Calculated properties

PBE0-D3(BJ) on r2SCAN+rVV10 geometries gives the reaction W-O + HCl → W-Cl + H-O of one molecule with one W-O bond in WO3 glass (at a representative 1.69 Å bond between W and O, attacked W bonded to 5 O, the O that leaves bonded to 1 W) (remark: a learned potential made the glass; its cells are open ones, with large voids) a computed electronic gap of the cell at k = 0 before the gas molecule enters of 4.51 eV and a computed reactant-state energy gap of the cell at the Gamma point (molecule alongside) of 3.82 eV.
PBE0-D3(BJ) on r2SCAN+rVV10 geometries gives the reaction Si-O + H2S → Si-SH + H-O of one molecule with one Si-O bond in P-doped amorphous SiO2 (PSG) with eight Si atoms for every P atom (simulation cell Si32P4O74) (one bond chosen as representative, 1.62 Å long, coordination 4 O at the attacked Si and 2 Si at the leaving O, angle at that O 141°) (remark: the glass is a bond-switching model) a computed electronic gap of the cell at k = 0 before the gas molecule enters of 7.85 eV, a computed reactant-state energy gap of the cell at the Gamma point (molecule alongside) of 6.18 eV, a computed E_g (Γ point, TS) of 6.34 eV and a computed band gap E_g of the simulation cell (Γ point, product) of 5.86 eV.